monoclinic Lu₂BiO₃Cl₃ (P2₁/m, #11) by a fit to the RPA's screening (on r²SCAN's bands) → range-separation parameter μ 1.32 Å⁻¹
orthorhombic ThNi₃ (Immm, #71) by r²SCAN+rVV10 (remark: the magnetic order is undecided) → net spin moment 0.08 Bohr magnetons per atom
monoclinic TaS₂Br₂ (C2/m, #12) by r²SCAN → theoretical density 5.22 g/cm3, decomposition energy ΔEd (compound minus competing phases) 30 meV/atom, cohesive energy of the solid 4.25 eV per atom
rhombohedral LiNbTeO₆ (R3, #146) by r²SCAN → net spin moment 0.00 Bohr magnetons per atom
rhombohedral BaPbTe₂ (R3̄m, #166) by r²SCAN+rVV10 → net spin moment 0.00 Bohr magnetons per atom
tetragonal Ba₃SiO₅ (I4/mcm, #140) by r²SCAN → theoretical density 5.75 g/cm3, decomposition energy ΔEd (compound minus competing phases) -5 meV/atom, cohesive energy of the solid 5.93 eV per atom
Cs2S2 (Immm) by G₀W₀@r²SCAN (with r²SCAN's spin-orbit coupling added) → minimum vertical band gap from one-shot GW with spin-orbit coupling 4.14 eV, calculated difference between the direct and fundamental band gaps (G0W0+SOC) 0.21 eV
hexagonal CuInMo₃O₈ (P6₃mc, #186) by HSE06 → calculated minimum direct band gap 1.82 eV, calculated E_gap with SO coupling 1.77 eV